RPBE gives interfacial Pd at coincident Mo(110)/TiN(001) (one solute atom per 0.84 nm², matched at 12:10 surface cells, rotated by 26.2°, TiN strained by -1.9% and -4.1%) (remark: the same calculation in r2SCAN missed its lab check; an idealized interface, with no sites tried inside the TiN; the fracture surfaces are metastable) a Rice-Wang change in the work of separation per solute atom (negative if embrittling) (solute on the Mo fracture surface) of -0.68 eV.
PBEsol predicts that interfacial Cl in the Ir(111)/N-TaN(0001) coincidence interface (N-terminated TaN, WC structure type) (one solute atom per 1.02 nm², matched at 16:13 surface cells, rotated by 13.9°, TaN strained by 2.7% and 2.7%) (remark: the same calculation in r2SCAN missed its lab check; an idealized interface, with no sites tried inside the TaN; the fracture surfaces are metastable) has a Rice-Wang change in the work of separation per solute atom (negative if embrittling) (solute on the Ir fracture surface) of -2.71 eV.
r²SCAN predicts that Si substituting for Cu at the coincidence interface of Al-terminated θ-CuAl2(001) with Ti(0001) (one solute atom per 1.08 nm², matched at 3:15 surface cells, rotated by 15°, Ti strained by 0.1% and -3.6%) (remark: this method missed its lab check; an idealized interface, with no sites tried inside the Ti; the partner has distorted; the host has moments that may be an artifact; the interface was relaxed in a higher electronic state; the conductor would break within itself first; the fracture surfaces are metastable) has a Rice-Wang change in the work of separation per solute atom (negative if embrittling) (solute on the Ti fracture surface) of 0.41 eV and a change in the work of separation per area (solute on the Ti fracture surface) of 0.06 J/m².
r²SCAN predicts that Mo occupying Ru sites at the coincidence-lattice interface of RuAl(110) against Ta-terminated TaN(0001) (WC structure) (one solute atom per 1.51 nm², matched at 6:10 surface cells, rotated by 24.7°, TaN strained by 1.6% and -0.5%) (remark: this method missed its lab check; an idealized interface, with no sites tried inside the TaN; its electronic state is unsure; the host has moments that may be an artifact; the conductor would break within itself first) has a Rice-Wang change in the work of separation per solute atom (negative if embrittling) (solute on the TaN fracture surface) of 0.34 eV and a change in the work of separation per area (solute on the TaN fracture surface) of 0.04 J/m².
RPBE predicts that Sc at the Σ17 (530)/[001] STGB of body-centered cubic Mo (one solute atom per 0.87 nm²) (remark: only its sign in r2SCAN was checked against measurements) has a Rice-Wang change in the work of separation per solute atom (negative if embrittling) (solute left where the cleavage finds it) of -0.45 eV.
PBEsol gives Zr at the Ir(111)/3C-SiC(111) coincidence interface with Si-terminated SiC (one solute atom per 0.77 nm², matched at 4:3 surface cells, rotated by 30°, SiC strained by 1.9% and 1.9%) (remark: the same calculation in r2SCAN missed its lab check; an idealized interface, with no sites tried inside the SiC; the conductor would break within itself first; includes a transfer of charge that parted faces wouldn't have) a Rice-Wang change in the work of separation per solute atom (negative if embrittling) (solute on the SiC fracture surface) of 2.69 eV.
r²SCAN predicts that S substituting for Ni at the coincidence interface of Si-terminated NiSi2(111) with Si-terminated 3C-SiC(111) (one solute atom per 1.13 nm², matched at 9:13 surface cells, rotated by 13.9°, SiC strained by 2.9% and 2.9%) (remark: this method missed its lab check; an idealized interface, with no sites tried inside the SiC; the conductor would break within itself first; includes a transfer of charge that parted faces wouldn't have) has a Rice-Wang change in the work of separation per solute atom (negative if embrittling) (solute on the SiC fracture surface) of -2.27 eV and a change in the work of separation per area (solute on the SiC fracture surface) of -0.32 J/m².
r²SCAN predicts that Zr at the Rh(111)/3C-SiC(111) coincidence interface with Si-terminated SiC (one solute atom per 0.75 nm², matched at 4:3 surface cells, rotated by 30°, SiC strained by 0.7% and 0.7%) (remark: this method missed its lab check; an idealized interface, with no sites tried inside the SiC; the conductor would break within itself first) has a Rice-Wang change in the work of separation per solute atom (negative if embrittling) (solute on the Rh fracture surface) of -0.11 eV and a change in the work of separation per area (solute on the Rh fracture surface) of -0.02 J/m².
RPBE predicts that interfacial V in the Ru(0001)/Ti-TiN(111) coincidence interface (Ti-terminated TiN) (one solute atom per 1.01 nm², matched at 16:13 surface cells, rotated by 13.9°, TiN strained by 0.3% and 0.3%) (remark: the same calculation in r2SCAN missed its lab check; an idealized interface, with no sites tried inside the TiN; the conductor would break within itself first) has a Rice-Wang change in the work of separation per solute atom (negative if embrittling) (solute on the Ru fracture surface) of -0.41 eV.
r²SCAN gives Mn on an Al site at the Al-terminated θ-CuAl2(001)/Ta-terminated WC-type TaN(0001) coincidence interface (one solute atom per 1.08 nm², matched at 3:15 surface cells, rotated by 15°, TaN strained by 0.1% and -3.7%) (remark: this method missed its lab check; an idealized interface, with no sites tried inside the TaN; the fracture surfaces are metastable; the host has moments that may be an artifact; the conductor would break within itself first) a Rice-Wang change in the work of separation per solute atom (negative if embrittling) (solute on the TaN fracture surface) of 0.23 eV and a change in the work of separation per area (solute on the TaN fracture surface) of 0.03 J/m².
PBEsol gives Fe at the Cu(111)/Ru(0001) coincidence interface (one solute atom per 0.72 nm², matched at 13:12 surface cells, rotated by 16.1°, Ru strained by -2.7% and -2.7%) (remark: the same calculation in r2SCAN missed its lab check; an idealized interface, with no sites tried inside the Ru; the conductor would break within itself first) a Rice-Wang change in the work of separation per solute atom (negative if embrittling) (solute on the Ru fracture surface) of 0.69 eV.
PBEsol predicts that interfacial Si at coincident Rh(111)/TiN(001) (one solute atom per 1.00 nm², matched at 16:11 surface cells, rotated by 4.3°, TiN strained by 2.4% and -0.8%) (remark: the same calculation in r2SCAN missed its lab check; an idealized interface, with no sites tried inside the TiN) has a Rice-Wang change in the work of separation per solute atom (negative if embrittling) (solute on the TiN fracture surface) of 2.65 eV.
r²SCAN gives C-for-Si substitutional defect at the coincidence heterointerface between C54 TiSi2(001) and bcc Ta(110) (one solute atom per 1.18 nm², matched at 6:15 surface cells, rotated by 10.7°, Ta strained by 1.6% and 0.2%, with a the shortest axis and c the longest) (remark: this method missed its lab check; an idealized interface, with no sites tried inside the Ta; a lower, rearranged form isn't counted; the conductor would break within itself first) a Rice-Wang change in the work of separation per solute atom (negative if embrittling) (solute on the Ta fracture surface) of -1.43 eV and a change in the work of separation per area (solute on the Ta fracture surface) of -0.19 J/m².
r²SCAN gives Sb substitution for Si at the Si-terminated NiSi2(111) ∥ N-terminated TiN(111) CSL interface (one solute atom per 0.88 nm², matched at 7:12 surface cells, rotated by 10.9°, TiN strained by -2.8% and -2.8%) (remark: this method missed its lab check; an idealized interface, with no sites tried inside the TiN; the fracture surfaces are metastable; the conductor would break within itself first) a Rice-Wang change in the work of separation per solute atom (negative if embrittling) (solute on the TiN fracture surface) of -1.96 eV and a change in the work of separation per area (solute on the TiN fracture surface) of -0.36 J/m².
RPBE+D4 gives O at the coincidence interface of Mo(110) with two sheets of graphene (one solute atom per 1.12 nm², matched at 16:22 surface cells, rotated by 6.2°, graphene strained by -0.1% and -2.6%) (remark: the same calculation in r2SCAN missed its lab check; an idealized interface, with no sites tried inside the graphene; its dispersion energy is unsure; its electronic state is unsure) a Rice-Wang change in the work of separation per solute atom (negative if embrittling) (solute on the graphene fracture surface) of 4.23 eV.
r²SCAN predicts that Mn_Al at the Σ3 (111)[1-10] STGB in CsCl-type RuAl (one solute atom per 0.62 nm²) (remark: not checked against measurements; the fracture surfaces are metastable) has a Rice-Wang change in the work of separation per solute atom (negative if embrittling) (solute at its most stable site on either fracture surface) of -0.30 eV, a change in the work of separation per area (solute at its most stable site on either fracture surface) of -0.08 J/m² and a free-surface segregation energy from a substitutional site in bulk RuAl (negative if bound) (solute at its most stable site on either fracture surface) of -0.30 eV.